With r²SCAN+U shifted to the HSE06 gap, we obtain for Na5CoO5C (P2, No. 3) a direct-transition absorption onset at α = 1 × 10⁴ cm⁻¹ of 2.88 eV, a computed excess of the optical onset over the energy gap of 0.14 eV, a direct-transition absorption onset at α = 10 × 10⁴ cm⁻¹ of 3.10 eV, a direct contribution to the absorption coefficient at 589 nm of 0.00 per μm and an ideal solar cell efficiency for a 0.5 μm thick absorber with direct absorption only of 5.5 %.

With r²SCAN shifted to the HSE06 gap, we obtain for Mg3SnC4O12 (R32, No. 155) a direct-transition absorption onset at α = 1 × 10⁴ cm⁻¹ of 5.20 eV, a computed excess of the optical onset over the energy gap of 0.00 eV, a direct-transition absorption onset at α = 10 × 10⁴ cm⁻¹ of 5.26 eV, a direct contribution to the absorption coefficient at 589 nm of 0.00 per μm and an ideal solar cell efficiency for a 0.5 μm thick absorber with direct absorption only of 0.0 %.

With r²SCAN+U shifted to the HSE06 gap, we obtain for MnBaO2Br (Cmcm, No. 63) a direct-transition absorption onset at α = 1 × 10⁴ cm⁻¹ of 5.08 eV, a computed excess of the optical onset over the energy gap of 0.34 eV, a direct-transition absorption onset at α = 10 × 10⁴ cm⁻¹ of 5.50 eV, a direct contribution to the absorption coefficient at 589 nm of 0.00 per μm and an ideal solar cell efficiency for a 0.5 μm thick absorber with direct absorption only of 0.0 %.

Calculations on Fe2BaF8 (C2, No. 5) with r²SCAN+U shifted to the HSE06 gap yield a direct-transition absorption onset at α = 1 × 10⁴ cm⁻¹ of 5.24 eV, a computed excess of the optical onset over the energy gap of 0.01 eV, a direct-transition absorption onset at α = 10 × 10⁴ cm⁻¹ of 5.33 eV, a direct contribution to the absorption coefficient at 589 nm of 0.00 per μm and an ideal solar cell efficiency for a 0.5 μm thick absorber with direct absorption only of 0.0 %.

With r²SCAN shifted to the HSE06 gap, we obtain for MgLi2GeS4 (Pmn2_1, No. 31) a direct-transition absorption onset at α = 1 × 10⁴ cm⁻¹ of 4.06 eV, a computed excess of the optical onset over the energy gap of 0.20 eV, a direct-transition absorption onset at α = 10 × 10⁴ cm⁻¹ of 4.55 eV, a direct contribution to the absorption coefficient at 589 nm of 0.00 per μm and an ideal solar cell efficiency for a 0.5 μm thick absorber with direct absorption only of 0.0 %.

With r²SCAN shifted to the HSE06 gap, we obtain for AgSiF5 (C2/c, No. 15) a direct-transition absorption onset at α = 1 × 10⁴ cm⁻¹ of 6.03 eV, a computed excess of the optical onset over the energy gap of 0.91 eV, a direct-transition absorption onset at α = 10 × 10⁴ cm⁻¹ of 8.48 eV, a direct contribution to the absorption coefficient at 589 nm of 0.00 per μm and an ideal solar cell efficiency for a 0.5 μm thick absorber with direct absorption only of 0.0 %.

With r²SCAN+rVV10 shifted to the HSE06 gap, we obtain for C20H14O2 (P-1) a direct-transition absorption onset at α = 1 × 10⁴ cm⁻¹ of 3.75 eV, a computed excess of the optical onset over the energy gap of 0.17 eV, a direct-transition absorption onset at α = 10 × 10⁴ cm⁻¹ of 4.24 eV, a direct contribution to the absorption coefficient at 589 nm of 0.00 per μm and an ideal solar cell efficiency for a 0.5 μm thick absorber with direct absorption only of 0.5 %.

Calculations on VCs2Cl4F2 (C2/m, No. 12) with r²SCAN+U+rVV10 shifted to the HSE06 gap yield a direct-transition absorption onset at α = 1 × 10⁴ cm⁻¹ of 4.00 eV, a computed excess of the optical onset over the energy gap of 0.94 eV, a direct-transition absorption onset at α = 10 × 10⁴ cm⁻¹ of 4.13 eV, a direct contribution to the absorption coefficient at 589 nm of 0.00 per μm and an ideal solar cell efficiency for a 0.5 μm thick absorber with direct absorption only of 0.5 %.

Calculations on C18H26N2O20Yb2 (P-1, No. 2) with r²SCAN+rVV10 shifted to the HSE06 gap yield a direct-transition absorption onset at α = 1 × 10⁴ cm⁻¹ of 4.58 eV, a computed excess of the optical onset over the energy gap of 0.02 eV, a direct-transition absorption onset at α = 10 × 10⁴ cm⁻¹ of 7.56 eV, a direct contribution to the absorption coefficient at 589 nm of 0.00 per μm and an ideal solar cell efficiency for a 0.5 μm thick absorber with direct absorption only of 0.0 %.

Calculations on C4H2P2OCl4 (P-42_1m, No. 113) with r²SCAN+rVV10 shifted to the HSE06 gap yield a direct-transition absorption onset at α = 1 × 10⁴ cm⁻¹ of 4.34 eV, a computed excess of the optical onset over the energy gap of 0.07 eV, a direct-transition absorption onset at α = 10 × 10⁴ cm⁻¹ of 4.34 eV, a direct contribution to the absorption coefficient at 589 nm of 0.00 per μm and an ideal solar cell efficiency for a 0.5 μm thick absorber with direct absorption only of 0.0 %.

With r²SCAN+rVV10 shifted to the HSE06 gap, we obtain for C16H15Cl2NO2S (P-1, No. 2) a direct-transition absorption onset at α = 1 × 10⁴ cm⁻¹ of 4.77 eV, a computed excess of the optical onset over the energy gap of 0.03 eV, a direct-transition absorption onset at α = 10 × 10⁴ cm⁻¹ of 4.78 eV, a direct contribution to the absorption coefficient at 589 nm of 0.00 per μm and an ideal solar cell efficiency for a 0.5 μm thick absorber with direct absorption only of 0.0 %.

With r²SCAN+rVV10 shifted to the HSE06 gap, we obtain for Sn2ClF3 (P2_1/m, No. 11) a direct-transition absorption onset at α = 1 × 10⁴ cm⁻¹ of 4.12 eV, a computed excess of the optical onset over the energy gap of 0.16 eV, a direct-transition absorption onset at α = 10 × 10⁴ cm⁻¹ of 4.52 eV, a direct contribution to the absorption coefficient at 589 nm of 0.00 per μm and an ideal solar cell efficiency for a 0.5 μm thick absorber with direct absorption only of 0.0 %.

With r²SCAN+rVV10 shifted to the HSE06 gap, we obtain for LuRbSe2 (R-3m, No. 166) a direct-transition absorption onset at α = 1 × 10⁴ cm⁻¹ of 3.66 eV, a computed excess of the optical onset over the energy gap of 0.89 eV, a direct-transition absorption onset at α = 10 × 10⁴ cm⁻¹ of 3.73 eV, a direct contribution to the absorption coefficient at 589 nm of 0.00 per μm and an ideal solar cell efficiency for a 0.5 μm thick absorber with direct absorption only of 0.5 %.

With r²SCAN+rVV10 shifted to the HSE06 gap, we obtain for C7H9NOS (P21/c) a direct-transition absorption onset at α = 1 × 10⁴ cm⁻¹ of 4.71 eV, a computed excess of the optical onset over the energy gap of 0.01 eV, a direct-transition absorption onset at α = 10 × 10⁴ cm⁻¹ of 4.83 eV, a direct contribution to the absorption coefficient at 589 nm of 0.00 per μm and an ideal solar cell efficiency for a 0.5 μm thick absorber with direct absorption only of 0.0 %.

Calculations on LiAsF6 (R-3, No. 148) with r²SCAN shifted to the HSE06 gap yield a direct-transition absorption onset at α = 1 × 10⁴ cm⁻¹ of 8.74 eV, a computed excess of the optical onset over the energy gap of 0.36 eV, a direct-transition absorption onset at α = 10 × 10⁴ cm⁻¹ of 8.96 eV, a direct contribution to the absorption coefficient at 589 nm of 0.00 per μm and an ideal solar cell efficiency for a 0.5 μm thick absorber with direct absorption only of 0.0 %.

Calculations on PaCa2Na3Se6 (C2/m, No. 12) with r²SCAN+rVV10 shifted to the HSE06 gap yield a direct-transition absorption onset at α = 1 × 10⁴ cm⁻¹ of 3.05 eV, a computed excess of the optical onset over the energy gap of 0.10 eV, a direct-transition absorption onset at α = 10 × 10⁴ cm⁻¹ of 3.34 eV, a direct contribution to the absorption coefficient at 589 nm of 0.00 per μm and an ideal solar cell efficiency for a 0.5 μm thick absorber with direct absorption only of 3.6 %.

With r²SCAN+U shifted to the HSE06 gap, we obtain for UCs2SCl5 (I4mm, No. 107) a direct-transition absorption onset at α = 1 × 10⁴ cm⁻¹ of 3.18 eV, a computed excess of the optical onset over the energy gap of 0.13 eV, a direct-transition absorption onset at α = 10 × 10⁴ cm⁻¹ of 3.75 eV, a direct contribution to the absorption coefficient at 589 nm of 0.00 per μm and an ideal solar cell efficiency for a 0.5 μm thick absorber with direct absorption only of 2.8 %.

With r²SCAN shifted to the HSE06 gap, we obtain for ReKRb4O6 (C2/m, No. 12) a direct-transition absorption onset at α = 1 × 10⁴ cm⁻¹ of 4.02 eV, a computed excess of the optical onset over the energy gap of 0.31 eV, a direct-transition absorption onset at α = 10 × 10⁴ cm⁻¹ of 4.35 eV, a direct contribution to the absorption coefficient at 589 nm of 0.00 per μm and an ideal solar cell efficiency for a 0.5 μm thick absorber with direct absorption only of 0.0 %.

With r²SCAN shifted to the HSE06 gap, we obtain for Mo2YSbO9 (C2/c, No. 15) a direct-transition absorption onset at α = 1 × 10⁴ cm⁻¹ of 4.34 eV, a computed excess of the optical onset over the energy gap of 0.12 eV, a direct-transition absorption onset at α = 10 × 10⁴ cm⁻¹ of 4.57 eV, a direct contribution to the absorption coefficient at 589 nm of 0.00 per μm and an ideal solar cell efficiency for a 0.5 μm thick absorber with direct absorption only of 0.0 %.

With r²SCAN shifted to the HSE06 gap + spin-orbit coupling, we obtain for BiOF (R-3m, No. 166) a direct-transition absorption onset at α = 1 × 10⁴ cm⁻¹ of 4.27 eV, a computed excess of the optical onset over the energy gap of 0.37 eV, a direct-transition absorption onset at α = 10 × 10⁴ cm⁻¹ of 4.72 eV, a direct contribution to the absorption coefficient at 589 nm of 0.00 per μm and an ideal solar cell efficiency for a 0.5 μm thick absorber with direct absorption only of 0.0 %.

With r²SCAN shifted to the HSE06 gap, we obtain for Na3Ga3GeO8 (R-3m) a direct-transition absorption onset at α = 1 × 10⁴ cm⁻¹ of 5.60 eV, a computed excess of the optical onset over the energy gap of 0.41 eV, a direct-transition absorption onset at α = 10 × 10⁴ cm⁻¹ of 6.01 eV, a direct contribution to the absorption coefficient at 589 nm of 0.00 per μm and an ideal solar cell efficiency for a 0.5 μm thick absorber with direct absorption only of 0.0 %.

Calculations on C15H15FN2OS (Cc) with r²SCAN+rVV10 shifted to the HSE06 gap yield a direct-transition absorption onset at α = 1 × 10⁴ cm⁻¹ of 3.34 eV, a computed excess of the optical onset over the energy gap of 0.04 eV, a direct-transition absorption onset at α = 10 × 10⁴ cm⁻¹ of 3.46 eV, a direct contribution to the absorption coefficient at 589 nm of 0.00 per μm and an ideal solar cell efficiency for a 0.5 μm thick absorber with direct absorption only of 2.0 %.

Calculations on V2Bi4O11 (Cm, No. 8) with r²SCAN shifted to the HSE06 gap + spin-orbit coupling yield a direct-transition absorption onset at α = 1 × 10⁴ cm⁻¹ of 3.61 eV, a computed excess of the optical onset over the energy gap of 0.13 eV, a direct-transition absorption onset at α = 10 × 10⁴ cm⁻¹ of 3.98 eV, a direct contribution to the absorption coefficient at 589 nm of 0.00 per μm and an ideal solar cell efficiency for a 0.5 μm thick absorber with direct absorption only of 0.8 %.

With r²SCAN shifted to the HSE06 gap, we obtain for syngenite (K2Ca(SO4)2·H2O) a direct-transition absorption onset at α = 1 × 10⁴ cm⁻¹ of 8.67 eV, a computed excess of the optical onset over the energy gap of 1.22 eV, a direct-transition absorption onset at α = 10 × 10⁴ cm⁻¹ of 9.24 eV, a direct contribution to the absorption coefficient at 589 nm of 0.00 per μm and an ideal solar cell efficiency for a 0.5 μm thick absorber with direct absorption only of 0.0 %.